DFT (PBEsol) gives atomic H_ads on the (0001) face of Ru in P6$_{3}$/mmc (type-B close-packed step (triangular microfacet) of the unreconstructed (01$\bar{1}$9) vicinal face, alternating A and B steps at a mean spacing of 10.5 Å, H coverage of one per 8.1 Å of step) (remark: not checked against measurements; the binding is too near zero to tell its sign) a step binding energy (most stable step site vs. most stable terrace site, positive if the step is favored) of 0.03 eV, a ΔE$_{step}$ per unit step length (H, terrace → step) of -4 meV/Å, a log₁₀(θ$_{step}$/θ$_{terrace}$) for the most favorable step and terrace sites in the dilute Boltzmann limit at 25 °C of 0.6, a log₁₀(θ$_{step}$/θ$_{terrace}$) for the most favorable step and terrace sites in the dilute Boltzmann limit at 200 °C of 0.3 and a log₁₀(θ$_{step}$/θ$_{terrace}$) for the most favorable step and terrace sites in the dilute Boltzmann limit at 400 °C of 0.2.